| compound | space group | case | theory | Seebeck coefficient without doping at 300 K on which both models agree [μV/K] |
|---|---|---|---|---|
| La2ScCu3Sb4 | I-42d | temperature: 300, bands: hse06 | derived from Boltzmann transport at a constant relaxation time (r2SCAN's bands fitted to HSE06's, with spin-orbit coupling), and from Boltzmann transport with scattering in proportion to the density of states (r2SCAN's bands fitted to HSE06's, with spin-orbit coupling) | -52 |
| wurtzite mercury(II) telluride | P63mc | - | derived from Boltzmann transport at a constant relaxation time (r2SCAN's bands fitted to HSE06's, with spin-orbit coupling), and from Boltzmann transport with scattering in proportion to the density of states (r2SCAN's bands fitted to HSE06's, with spin-orbit coupling) | -74 |
| La5Ge3N | P63/mcm | temperature: 300, bands: hse06 | derived from Boltzmann transport at a constant relaxation time (r2SCAN's bands fitted to HSE06's, with spin-orbit coupling), and from Boltzmann transport with scattering in proportion to the density of states (r2SCAN's bands fitted to HSE06's, with spin-orbit coupling) | 0.0 |
| Ac2BiO2 | Cmce | temperature: 300, bands: hse06 | derived from Boltzmann transport at a constant relaxation time (r2SCAN's bands fitted to HSE06's, with spin-orbit coupling), and from Boltzmann transport with scattering in proportion to the density of states (r2SCAN's bands fitted to HSE06's, with spin-orbit coupling) | 233 |
| Sr2CaGe2N2 | P21/m | - | derived from Boltzmann transport at a constant relaxation time (r2SCAN's bands fitted to HSE06's, with spin-orbit coupling), and from Boltzmann transport with scattering in proportion to the density of states (r2SCAN's bands fitted to HSE06's, with spin-orbit coupling) | -2 |
| stannite Cu2ZnGeTe4 | - | temperature: 300, bands: hse06 | derived from Boltzmann transport at a constant relaxation time (r2SCAN's bands fitted to HSE06's, with spin-orbit coupling), and from Boltzmann transport with scattering in proportion to the density of states (r2SCAN's bands fitted to HSE06's, with spin-orbit coupling) | -99 |
| Hf3S4 | Pnnm | - | derived from Boltzmann transport at a constant relaxation time (r2SCAN's bands fitted to HSE06's, with spin-orbit coupling), and from Boltzmann transport with scattering in proportion to the density of states (r2SCAN's bands fitted to HSE06's, with spin-orbit coupling) | 0.0 |
| LaScPd2Bi2 | R3m | temperature: 300, bands: hse06 | derived from Boltzmann transport at a constant relaxation time (r2SCAN's bands fitted to HSE06's, with spin-orbit coupling), and from Boltzmann transport with scattering in proportion to the density of states (r2SCAN's bands fitted to HSE06's, with spin-orbit coupling) | 64 |
| SbS | P-3m1 | - | derived from Boltzmann transport at a constant relaxation time (r2SCAN's bands fitted to HSE06's, with spin-orbit coupling), and from Boltzmann transport with scattering in proportion to the density of states (r2SCAN's bands fitted to HSE06's, with spin-orbit coupling) | -93 |